DFT results

Compound & Space group & System & Theory & Remark & Result \\
\hline
AgAuPdSn & F-43m & (110) surface, 9.2-Å-thick slab & BEEF-vdW & doubtful: it includes the strain energy of another functional's geometry & surface energy 0.58 J/m² \\
YbCr2Si2 & I4/mmm & (100) surface, 3.7-Å-thick slab & PBEsol+SOC & 4f moments left out & net moment 0.01 μB per atom \\
Sc4CSe3 & Cmmm & - & PBEsol & - & bulk modulus 102 GPa \\
diiridium trisulfide & Pbcn & (010) surface, 9.0-Å-thick slab & r2SCAN & - & electron affinity 5.33 eV \\
ScRh3 & Pm-3m & (311) surface, 7.0 Å film & LDA & - & work function 4.14 eV \\
Hf2Ge & I4/mcm & Lu incorporated on the Hf sublattice (LuHf), 1-in-16 replacement & PBEsol & - & substitution energy 0.48 eV \\
HfNb2TiO8 & Cmm2 & - & r2SCAN & - & energy of formation -3.12 eV per atom \\
Zr6Cu2PN & C2/m & - & TM & doubtful: it includes the strain energy of another functional's geometry & energy of formation -0.75 eV per atom \\